Q: What does CCSD(T)//ωB97X-D3(BJ) give for the gas-phase dissociative ionization e⁻ + AlMe(SH) → AlMe⁺ + SH + 2 e⁻ (remark: not checked against measurements)?
A: The 0 K thermochemical limit for the reaction is 10.36 eV.

Task: estimate the B2GP-PLYP-D3(BJ)//ωB97X-D3(BJ) result for the gas-phase dissociative electron attachment e⁻ + FeCpH(CO)2 → FeCpH(CO)⁻ + CO (remark: not checked against measurements; spin-contaminated).
Answer: 0 K thermochemical limit for the reaction 1.09 eV

Q: What does B2GP-PLYP-D3(BJ)//ωB97X-D3(BJ) give for the gas-phase dissociative ionization e⁻ + SH(OiPr) → SH⁺ + OiPr + 2 e⁻ (remark: not checked against measurements)?
A: The 0 K thermochemical limit for the reaction is 12.84 eV.

Task: estimate the B2GP-PLYP-D3(BJ)//ωB97X-D3(BJ) result for the gas-phase electron-impact dissociative ionization e + SnCl4(OH2) → SnCl3(OH2)⁺ + Cl + 2e (remark: not checked against measurements).
Answer: 0 K thermochemical limit for the reaction 10.77 eV

Q: What does CCSD(T)//ωB97X-D3(BJ) give for the gas-phase dissociative electron attachment e⁻ + TaF2Cl2 → TaFCl2 + F⁻ (remark: not checked against measurements; a ground state's spin is unsure)?
A: The 0 K thermochemical limit for the reaction is 2.43 eV.

Task: estimate the B2GP-PLYP-D3(BJ)//ωB97X-D3(BJ) result for the gas-phase dissociative ionization e⁻ + MoCl4(OMe) → MoCl4 + OCH3⁺ (rearranged) + 2 e⁻ (remark: not checked against measurements).
Answer: 0 K thermochemical limit for the reaction 9.65 eV

Q: What does PBE0-D3(BJ)//ωB97X-D3(BJ) give for the gas-phase dissociative electron attachment e⁻ + Bi(NH2)3 → Bi(NH2)2⁻ + NH2 (remark: not checked against measurements)?
A: The 0 K thermochemical limit for the reaction is 1.37 eV.

Q: What does B2GP-PLYP-D3(BJ)//ωB97X-D3(BJ) give for the gas-phase dissociative electron attachment e⁻ + TiCpMe3 → TiCpMe2⁻ + CH3 (remark: not checked against measurements)?
A: The 0 K thermochemical limit for the reaction is 1.97 eV.

Q: What does PBE0-D3(BJ)//ωB97X-D3(BJ) give for the gas-phase dissociative electron attachment e⁻ + BMe(NMe2) → B(NMe2) + CH3⁻ (remark: not checked against measurements)?
A: The 0 K thermochemical limit for the reaction is 3.22 eV.

Task: estimate the PBE0-D3(BJ)//ωB97X-D3(BJ) result for the gas-phase ion-pair formation e⁻ + IrMeF2 → IrMeF⁺ (rearranged) + F⁻ + e⁻ (remark: not checked against measurements).
Answer: 0 K thermochemical limit for the reaction 9.89 eV

Q: What does ωB97M-V//ωB97X-D3(BJ) give for the gas-phase ion-pair formation e⁻ + Si(iBu)Cl3 → Si(iBu)Cl2⁺ + Cl⁻ + e⁻ (remark: not checked against measurements)?
A: The 0 K thermochemical limit for the reaction is 8.07 eV.

Q: What does r2SCAN-D4//ωB97X-D3(BJ) give for the gas-phase ion-pair formation e⁻ + Si(OEt)3 → Si(OEt)2⁻ + OEt⁺ (rearranged) + e⁻ (remark: not checked against measurements)?
A: The 0 K thermochemical limit for the reaction is 9.33 eV.

Task: estimate the r2SCAN-D4//ωB97X-D3(BJ) result for the gas-phase dissociative electron attachment e⁻ + HfH2 → HfH + H⁻ (remark: not checked against measurements).
Answer: 0 K thermochemical limit for the reaction 2.30 eV

Task: estimate the B2GP-PLYP-D3(BJ)//ωB97X-D3(BJ) result for the gas-phase reaction e + CHF2Cl → CF2Cl + H⁺ + 2e (remark: this method's mean absolute error is over its lab check's limit).
Answer: 0 K thermochemical limit for the reaction 17.79 eV

Q: What does ωB97M-V//ωB97X-D3(BJ) give for the gas-phase dissociative electron attachment e⁻ + BCl2(SMe) → BCl2 + SMe⁻ (remark: not checked against measurements)?
A: The 0 K thermochemical limit for the reaction is 2.69 eV.

Task: estimate the ωB97M-V//ωB97X-D3(BJ) result for the gas-phase electron-impact dissociative ionization e + CHF2I → CF2I⁺ + H + 2e.
Answer: 0 K thermochemical limit for the reaction 12.19 eV

Q: What does PBE0-D3(BJ)//ωB97X-D3(BJ) give for the gas-phase ion-pair formation e⁻ + nHexNH2 → NH2CH2CH2CH2CH2⁺ (rearranged) + C2H5⁻ + e⁻ (parent molecule: hexylamine) (remark: not checked against measurements)?
A: The 0 K thermochemical limit for the reaction is 9.16 eV.

Q: What does r2SCAN-D4//ωB97X-D3(BJ) give for the gas-phase dissociative ionization e⁻ + GaCl2(OSiMe3) → GaCl2⁺ + OSiMe3 + 2 e⁻ (remark: not checked against measurements)?
A: The 0 K thermochemical limit for the reaction is 12.48 eV.

Task: estimate the PBE0-D3(BJ)//ωB97X-D3(BJ) result for the production of GeH3⁻ plus SnCl3 by dissociative attachment of a free electron to vapor-phase Sn(GeH3)Cl3 (remark: not checked against measurements).
Answer: 0 K thermochemical limit for the reaction 1.03 eV

Task: estimate the B2GP-PLYP-D3(BJ)//ωB97X-D3(BJ) result for the gas-phase dissociative ionization e⁻ + AlCpH → AlCp + H⁺ + 2 e⁻ (remark: not checked against measurements).
Answer: 0 K thermochemical limit for the reaction 14.68 eV

Task: estimate the PBE0-D3(BJ)//ωB97X-D3(BJ) result for the gas-phase reaction e + WSF2 → WF2 + S⁺ + 2e (remark: not checked against measurements; a ground state's spin is unsure).
Answer: 0 K thermochemical limit for the reaction 15.82 eV

Q: What does PBE0-D3(BJ)//ωB97X-D3(BJ) give for the polar dissociation of an isolated SiFI2 molecule to SiI2⁺ and F⁻ by electron impact (remark: not checked against measurements)?
A: The 0 K thermochemical limit for the reaction is 10.03 eV.

Task: estimate the PBE0-D3(BJ)//ωB97X-D3(BJ) result for the polar dissociation of an isolated SbO(OH) molecule to Sb(OH)⁺ and O⁻ by electron impact (remark: not checked against measurements).
Answer: 0 K thermochemical limit for the reaction 11.26 eV

Task: estimate the B2GP-PLYP-D3(BJ)//ωB97X-D3(BJ) result for the gas-phase dissociative electron attachment e⁻ + ZnMe(OEt) → Zn(OEt)⁻ + CH3 (remark: not checked against measurements).
Answer: 0 K thermochemical limit for the reaction 1.50 eV

Q: What does B2GP-PLYP-D3(BJ)//ωB97X-D3(BJ) give for the process e⁻ + Te(CF3)2 → Te(CF3)⁻ + CF3 (DEA, gas phase) (remark: not checked against measurements)?
A: The 0 K thermochemical limit for the reaction is -0.50 eV.

Q: What does B2GP-PLYP-D3(BJ)//ωB97X-D3(BJ) give for the gas-phase ion-pair formation e⁻ + Rh(OMe) → Rh⁺ + OCH3⁻ + e⁻ (remark: not checked against measurements; an atom's spin-orbit lowering may be too small)?
A: The 0 K thermochemical limit for the reaction is 8.38 eV.

Q: What does B2GP-PLYP-D3(BJ)//ωB97X-D3(BJ) give for the gas-phase dissociative electron attachment e⁻ + ZrEtCl2 → ZrEtCl + Cl⁻ (remark: not checked against measurements; a ground state's spin is unsure)?
A: The 0 K thermochemical limit for the reaction is 1.91 eV.

Q: What does r2SCAN-D4//ωB97X-D3(BJ) give for the gas-phase dissociative electron attachment e⁻ + ZrF(NMe2)2 → ZrF(NMe2)⁻ + NMe2 (remark: not checked against measurements)?
A: The 0 K thermochemical limit for the reaction is 3.30 eV.

Q: What does B2GP-PLYP-D3(BJ)//ωB97X-D3(BJ) give for the polar dissociation of an isolated C2HF5 molecule to C2F5⁺ and H⁻ by electron impact (parent molecule: pentafluoroethane) (remark: not checked against measurements)?
A: The 0 K thermochemical limit for the reaction is 13.07 eV.

Q: What does PBE0-D3(BJ)//ωB97X-D3(BJ) give for the gas-phase dissociative electron attachment e⁻ + SiPh(OMe) → SiPh + OCH3⁻ (remark: not checked against measurements)?
A: The 0 K thermochemical limit for the reaction is 3.05 eV.

Q: What does CCSD(T)//ωB97X-D3(BJ) give for gas-phase Cl⁺ formation via e⁻ + GaCl → Ga + Cl⁺ + 2e⁻ (remark: not checked against measurements)?
A: The 0 K thermochemical limit for the reaction is 17.61 eV.

Task: estimate the CCSD(T)//ωB97X-D3(BJ) result for the gas-phase ion-pair formation e⁻ + PtH → Pt⁺ + H⁻ + e⁻ (remark: not checked against measurements).
Answer: 0 K thermochemical limit for the reaction 11.62 eV